BaCa2Ti2H14 (I4/mmm), neutral H vacancy (4-fold site), 38-atom cell, from the pure elements / r2SCAN+rVV10 / formation energy 0.70 eV
tetragonal Ti-Cu-Zn compound Ti3CuZn2 (#123), H_i[0], 24-atom cell, from the pure elements / optB88-vdW (remark: doubtful: it includes the strain energy of another functional's geometry) / formation energy -0.55 eV
cubic platinum germanide (Pt7Ge) (#225), Pt_Ge[0], 32-atom cell, Ge-rich / r2SCAN / formation energy 1.64 eV
monoclinic Ga2Al4N5As (#8), Al_Ga[0] (next to 4 N), 24-atom cell, from the pure elements / r2SCAN+rVV10+SOC (remark: doubtful: it includes the strain energy of another functional's geometry) / formation energy -1.74 eV
RbMgIrCl6 (P312), neutral Rb interstitial, 27-atom cell, from the pure elements / HSE06 (remark: doubtful: it includes the strain energy of another functional's geometry) / formation energy -0.18 eV
Zr3NbC2N2 (R-3m), neutral Zr-on-Nb antisite, 32-atom cell, from the pure elements / PET-OMat-S (machine-learned potential) / formation energy -0.74 eV
orthorhombic Pt-Ag-Zn compound Pt5AgZn6 (#65), V_Pt[0] (site 3 of 3), 36-atom cell, from the pure elements / r2SCAN+SOC (remark: doubtful: it includes the strain energy of another functional's geometry) / formation energy 1.36 eV
trigonal calcium nickel carbide (Ca2NiC2) (#164), V_Ni[0], 30-atom cell, from the pure elements / rev-vdW-DF2 (remark: doubtful: it includes the strain energy of another functional's geometry) / formation energy 1.79 eV
tetragonal Mn-Fe-Ga compound Mn2FeGa (#123), Mn_Fe[0], 32-atom cell, from the pure elements / r2SCAN (remark: doubtful: it relaxed to a cell whose proportions differ from the given one's by over 8%) / formation energy 0.17 eV
tetragonal Pd-Au-In compound PdAu2In (#119), V_Au[0] (site 2 of 2), 32-atom cell, from the pure elements / HSE06 (remark: doubtful: it includes the strain energy of another functional's geometry) / formation energy 0.45 eV
orthorhombic Al6As5Sb (#21), Sb_Al[0] (next to 4 As), 24-atom cell, from the pure elements / HSE06 (remark: doubtful: it includes the strain energy of another functional's geometry) / formation energy 3.02 eV
cubic Sr4SbTe3 (#221), V_Sr[0] (next to 6 Te), 32-atom cell, from the pure elements / OFR2 / formation energy 5.95 eV
Hf2Pt9Bi (P4/mmm), neutral Pt vacancy (site 2 of 4), 24-atom cell, from the pure elements / PBEsol / formation energy 2.18 eV
hexagonal Ga4Se3S (#187), V_Se[0] (site 1 of 3), 48-atom cell, from the pure elements / r2SCAN+D3(BJ) / formation energy 3.11 eV
cubic Hf-Zr-Al compound HfZrAl4 (#216), V_Hf[0], 24-atom cell, from the pure elements / PBEsol / formation energy 2.79 eV
tetragonal palladium silver telluride (Pd5Ag2Te) (#107), V_Te[0], 32-atom cell, from the pure elements / r2SCAN / formation energy 2.62 eV
TiNbMo2Al12 (I4/mmm), neutral Nb-on-Al antisite (next to 8 Al, 2 Mo, 1 Nb and 1 Ti), 32-atom cell, from the pure elements / HSE06 (remark: doubtful: it includes the strain energy of another functional's geometry) / formation energy 1.57 eV
monoclinic Ga6Al2P3As5 (#6), As_Al[0] (site 2 of 2), 32-atom cell, from the pure elements / HSE06 (remark: doubtful: it includes the strain energy of another functional's geometry) / formation energy 2.96 eV
La3Y2LuO9 (P3m1), neutral Y vacancy (site 1 of 2), 30-atom cell, from the pure elements / PET-OMat-S (machine-learned potential) / formation energy 10.89 eV
monoclinic rubidium copper trichloride (#15), Cl_i[0], 40-atom cell, from the pure elements / MACE-MPA-0 (machine-learned potential) (remark: doubtful) / formation energy 0.51 eV
orthorhombic Nb5B2As (#69), N_i[0], 32-atom cell, from the pure elements / PET-OMAD-S (machine-learned potential) / formation energy -0.87 eV
trigonal lead tin selenide (Pb5SnSe6) (#164), V_Pb[0] (site 2 of 3), 36-atom cell, from the pure elements / LDA (remark: doubtful: it includes the strain energy of another functional's geometry) / formation energy 2.07 eV
rhombohedral cadmium zinc indium oxide (CdZnIn4O8) (#160), V_In[0] (6-fold site), 28-atom cell, from the pure elements / r2SCAN / formation energy 8.95 eV
Hf4PtSe6Te4 (P3m1), neutral Hf vacancy (site 4 of 4), 45-atom cell, from the pure elements / HSE06+D3(BJ) (remark: doubtful: it includes the strain energy of another functional's geometry) / formation energy 5.39 eV